Calculated properties

Task: estimate the HISS result for the (001) surface of Y2AgSe (Cmcm) (4.1 Å film).
Answer: theoretical electronic band gap 0.00 eV

Q: What does DFT-PBEsol give for an Au-on-Si substitution (Au(Si)) in β-Si3N4 (1 out of 18) (remark: doubtful: the cell isn't fully relaxed)?
A: The total spin magnetic moment of the cell is 0.000 μB and the largest on-site spin moment is 0.000 μB.

Task: estimate the PET-OMat-S (machine-learned potential) result for a Co-on-Mn substitution (Co(Mn)) (site 1 of 2) in Mn2FeNi (I-4m2) (1 out of 16) (remark: doubtful: it relaxed to a cell whose proportions differ from the given one's by over 8%).
Answer: energy of substitution 0.29 eV

Q: What does DFT (r2SCAN) give for Pt2AgGa2 (100) (P4/mbm) (11.1 Å thin film)?
A: The mean nearest-neighbour distance is 2.594 Å, the height difference between the highest and lowest nuclei in the film is 9.747 Å and the shortest nearest-neighbor distance is 2.513 Å.

Task: estimate the hybrid DFT (HSE06) result for neutral Pt on the La site (Pt(La)) (14-fold site) in La3Pt2 (R-3) (30-atom supercell, La-rich conditions) (remark: doubtful: it includes the strain energy of another functional's geometry).
Answer: energy of formation 1.34 eV

Task: estimate the hybrid DFT (HSE06) result for Ba2OsRhO6 (R-3) (remark: doubtful: it includes the strain energy of another functional's geometry).
Answer: heat of formation -1.80 eV atom⁻¹

Task: estimate the hybrid DFT (HSE06) result for SrCrMn2F8 (100) (Cmmm) (3.5 Å thin film) (remark: not the ground state).
Answer: largest on-site spin moment 4.421 μB

Q: What does optB88-vdW give for Ti2VTa2C5 (Cm)?
A: The electronic density of states near the Fermi level (within about 0.4 eV) is 0.348 states/eV per atom.

Task: estimate the r2SCAN+rVV10 result for a Ge-on-Si substitution (Ge(Si)) in Y4SiAsS2 (P2/m) (1 out of 4).
Answer: energy of substitution -0.43 eV

Task: estimate the hybrid DFT (HSE06) result for a neutral Cu interstitial in In7P3As4 (Imm2) (28-atom cell).
Answer: theoretical max. energy gap near EF 0.548 eV and theoretical energy gap between occupied and unoccupied states 0.000 eV

Q: What does DFT (r2SCAN) give for a (101) film of La2PdGa10 (about 13 Å thick (on the ordered crystal's own axes), with Al for the outermost Ga)?
A: The electronic density of states near the Fermi level (within about 0.2 eV) is 0.301 states/eV per atom.

Task: estimate the DFT (r2SCAN) result for a neutral Ag vacancy in ScPdAg (Cmcm) (36-atom cell).
Answer: electronic density of states near the Fermi level (within about 0.4 eV) 0.473 states/eV per atom

Q: What does DFT-PBEsol give for the (11-20) surface of RbNiInCl6 (P312) (6.3 Å film)?
A: The largest on-site spin moment is 1.440 μB.

Q: What does hybrid DFT (HSE06) give for neutral S on the Cu site (S(Cu)) in CuS2 (R-3m) (24-atom supercell, Cu-rich conditions) (remark: doubtful: it includes the strain energy of another functional's geometry)?
A: The energy of formation is 2.96 eV.

Task: estimate the r2SCAN+SOC result for a neutral Ga self-interstitial (Ga(i)) in Ba2GaSi3 (Fmmm) (24-atom supercell, elemental reference states).
Answer: energy of formation 3.71 eV

Q: What does DFT (LDA) give for a 2D sheet of Ta4WSe10 (Cm) (2L)?
A: The E_vac − EF is 5.58 eV.

Q: What does DFT-PBEsol give for a film, in (100) orientation, of CuBiO3 (film thickness ~10 Å, plane indexed on the ordered lattice, P replacing the outermost Bi atoms)?
A: The E_vac − EF is 6.55 eV.

Q: What does hybrid DFT (HSE06) give for a Zr-on-Ti substitution (Zr(Ti)) (6-fold site) in Ti4Cu2O (Fd-3m) (1 out of 16)?
A: The electronic density of states near the Fermi level (within about 0.4 eV) is 0.334 states/eV per atom, the spin polarisation in the vicinity of the Fermi level is -10.79 %, the total spin magnetic moment of the cell is 10.3 μB and the largest on-site spin moment is 0.519 μB.

Task: estimate the DFT (LDA) result for Ca3SnSe4 (110) (P4/mmm) (8.8 Å thin film).
Answer: ionization potential 4.10 eV

Q: What does r2SCAN+rVV10 give for a Ni-on-Co substitution (Ni(Co)) in CoPdCuSn (P3m1) (1 out of 9)?
A: The electronic density of states near the Fermi level (within about 0.4 eV) is 0.825 states/eV per atom.

Task: estimate the DFT-PBEsol result for Pd8SbTe2 (C2/m).
Answer: volume 16.6 Å³/atom

Task: estimate the PET-MAD-S 1.6 (machine-learned potential) result for Mg3Zr2TaZn3Sn3 (P-1).
Answer: shear modulus (VRH average) 44.35 GPa, E_VRH 113.0 GPa, maximum phonon frequency at Γ (simulation cell) 302.8 cm^-1, MgZrZnSn–MgTaZnSn mixing energy (Pmmm endmembers as reference) -1.318 meV/atom, Hill-averaged Poisson ratio 0.274 and polycrystalline P-wave velocity 4.472 km s⁻¹

Q: What does WC give for ordered In0.4Ga0.4Al0.2Sb (100) (I-4m2) (8.9 Å thin film) (remark: doubtful: it includes the strain energy of another functional's geometry)?
A: The surface formation energy is 0.51 J/m^2.

Q: What does DFT-PBEsol give for AuCu2InSn4 (10-10) (P-3m1) (11.3 Å thin film)?
A: The electronic density of states near the Fermi level (within about 0.2 eV) is 0.354 states/eV per atom.